Computed values

compound, space group, functional, volume [Å³/atom]
HfTi₂MoN₄, P2/m, PET-OMat-S (machine-learned potential), 10.3
HfTi₂Sb, Cmcm, SevenNet-0 (machine-learned potential), 19.7